monoclinic ordered Si2.5Ge0.5N4 (space group Pm) ((001) plane strained biaxially by +3%, remaining dimensions unchanged) was studied in PBE, where its calculated band gap equals 3.3 eV.
rock-salt PbTe (space group Fm-3m) (-1% biaxial strain in the (001) plane) was studied in GW (G₀W₀@PBEsol), where its calculated band gap equals 1.0 eV. Measurements on unstrained PbTe (cubic, Fm-3m) find a band gap of 0.31 eV (298 K).